DFT results

rhombohedral silver indium selenide (R-3m, #166), (10-11) facet, terminated by half a layer of Ag, with Se beneath by DFT (r2SCAN) -> surface energy per unit area 0.25 J m-2
orthorhombic ordered In0.5Ga0.5N (Pmc21, #26), (110) facet, InGaN2-terminated, with InGaN2 beneath by DFT (r2SCAN) -> surface energy per unit area 1.52 J m-2
MgZn2-type Os2Dy, (0001) facet, terminated by half a layer of Os, with Dy beneath by DFT (r2SCAN) -> surface energy per unit area 2.22 J m-2
alpha-silver antimony sulfide (C2/c, #15), (102) facet, S-terminated, with S and Ag2Sb2 beneath by DFT (r2SCAN) -> surface energy per unit area 0.26 J m-2
BaAg2S2 (P-3m1), (10-11) surface, ending in Ag over S by DFT (r2SCAN) -> surface energy per unit area 0.29 J m-2
CaMnSi2O6 (C2/c), (110) surface, ending in O over Mn by r2SCAN+U -> surface energy per unit area 0.86 J m-2
hexagonal NiWP2 (P63/mmc, #194), (0001) facet, terminated by half a layer of Ni, with P beneath by DFT (r2SCAN) -> surface energy per unit area 1.86 J m-2
monoclinic ZnY2O4 (C2/m, #12), (311) facet, terminated by ZnO (out of ZnY2O4), with Y2O3 (out of ZnY2O4) and ZnY2O4 beneath by DFT (r2SCAN) -> surface energy per unit area 1.08 J m-2
tetragonal Ga3Co4Ta (I4/mmm, #139), (001) facet, terminated by half a layer of Ga, with 2 Co beneath by DFT (r2SCAN) -> surface energy per unit area 2.33 J m-2
Ti5Si (R32), (01-12) surface, ending in half a plane of TiSi over Ti by DFT (r2SCAN) -> surface energy per unit area 2.18 J m-2
monoclinic dibarium trisilicate (P21, #4), (102) facet, terminated by 2 Ba, with 2 O and 2 O beneath by DFT (r2SCAN) -> surface energy per unit area 0.80 J m-2
tetragonal CuLuAs2 (P4/nmm, #129), (102) facet, CuAs-terminated, with Lu beneath by DFT (r2SCAN) -> surface energy per unit area 0.91 J m-2
BaPuO3 (Pnma), (001) surface, ending in 2 O over O by DFT (r2SCAN) -> surface energy per unit area 0.97 J m-2
trigonal Ta4Sr5O15 (P-3c1, #165), (0001) facet, Sr-terminated, with 3 O beneath by DFT (r2SCAN) -> surface energy per unit area 0.83 J m-2
tetragonal SnSr2BaO (P4/mmm, #123), (110) facet, terminated by half a layer of Sr, with BaSnO beneath by r2SCAN+rVV10 -> surface energy per unit area 0.69 J m-2
orthorhombic Ga3Co2Ca (Cmcm, #63), (110) facet, terminated by half a layer of Ga, with half a layer of Ga and Ca beneath by DFT (r2SCAN) -> surface energy per unit area 1.25 J m-2
α-pentatantalum trisilicide, (110) facet, terminated by half a layer of Si, with 2 Ta beneath by DFT (r2SCAN) -> surface energy per unit area 2.71 J m-2
rhombohedral Pd3Sr2Ge (R-3m, #166), (10-11) facet, terminated by half a layer of Pd, with Sr beneath by DFT (r2SCAN) -> surface energy per unit area 0.75 J m-2
CaPd2Ge2 (I4/mmm), (103) surface, ending in Pd over Ge by DFT (r2SCAN) -> surface energy per unit area 0.88 J m-2
cubic Pd3SrO4 (Pm-3n, #223), (110) facet, terminated by half a layer of SrO2, with Pd beneath by DFT (r2SCAN) -> surface energy per unit area 1.71 J m-2
orthorhombic gallium antimonate (Cmmm, #65), (131) facet, O-terminated, with O and GaSb beneath by DFT (r2SCAN) -> surface energy per unit area 1.47 J m-2
tetragonal Tl5Se2I (I4/mcm, #140), (001) facet, terminated by half a layer of I, with 2 Tl beneath by r2SCAN+rVV10 -> surface energy per unit area 0.27 J m-2
α-zirconium oxide phosphate, (001) facet, ZrO3-terminated, with OP beneath by DFT (r2SCAN) -> surface energy per unit area 0.81 J m-2
orthorhombic GaIrY (Pnma, #62), (100) facet, Y-terminated, with Ga beneath by DFT (r2SCAN) -> surface energy per unit area 1.46 J m-2